Compound, Theory, Result, observed
SrBiO3(10-1) (P2_1/c)/aluminum antimonide (110) (F-43m) interface, r2SCAN+rVV10 with HSE06 band edges, hole barrier from SrBiO3 into AlSb -0.98 eV; electron barrier from AlSb into SrBiO3 -1.45 eV, -
boron phosphide (110) (F-43m)/cadmium telluride (110) (F-43m) interface, r2SCAN+rVV10 with HSE06 band edges, hole barrier from BP into CdTe 0.13 eV; electron barrier from CdTe into BP 0.79 eV, -
magnesium silicon arsenide (101) (I-42d)/arsenic trisulfide (010) (P2_1/c) interface, r2SCAN+rVV10 with HSE06 band edges, hole barrier from MgSiAs2 into As2S3 0.61 eV; electron barrier from As2S3 into MgSiAs2 -0.34 eV, -
tin monoxide (001) (P4/nmm)/yttrium nitride (100) (Fm-3m) interface, r2SCAN+rVV10 with HSE06 band edges, hole barrier from SnO into YN -0.02 eV; electron barrier from YN into SnO -0.84 eV, -
TiPtSn(110) (F-43m)/calcium pyroniobate (110) (Fd-3m) interface, r2SCAN+rVV10 with HSE06 band edges, hole barrier from TiPtSn into Ca2Nb2O7 2.20 eV; electron barrier from Ca2Nb2O7 into TiPtSn 0.48 eV, -
RbLuSe2(10-14) (R-3m)/indium phosphide (110) (F-43m) interface, r2SCAN+rVV10 with HSE06 band edges, hole barrier from RbLuSe2 into InP -0.09 eV; electron barrier from InP into RbLuSe2 1.18 eV, -
Fm-3m HfO2(110) on Fd-3m C(110), r2SCAN+rVV10 with HSE06 band edges, hole barrier from HfO2 into C -2.93 eV; electron barrier from C into HfO2 -2.80 eV, "C on HfO2: Schottky barrier for electrons 2.05 eV (graphene contact); the interface of C with HfO2: valence band offset 2.6 eV (C's edge is the higher, 120 C ALD film on H-terminated diamond)"
rubidium azide (001) (I4/mcm)/calcium chloride (010) (Pnnm) interface, r2SCAN+rVV10 with HSE06 band edges, hole barrier from RbN3 into CaCl2 1.40 eV; electron barrier from CaCl2 into RbN3 -0.09 eV, -